Computed values

- pristine W(110), inhibitor layer of phenol (bound by phenol → C6H5O* + ½ H2), 0.7 molecules per nm² in a 1.48 nm² surface cell: r2SCAN+rVV10 fraction of the surface covered by the molecules' van der Waals spheres 0.25, diameter of the widest opening 8.3 Å, mean height of the molecules' top atoms above the surface 2.8 Å